Computed values

Compound & Symmetry & System & Functional & Zinc Bader net charge at a total defect charge of -1 [e] \\
\hline
cubic Ga₃AlP₄ & P4̄3m, no. 215 & Zn_Al, alloy with an ordered atomic arrangement & r²SCAN & 0.65 \\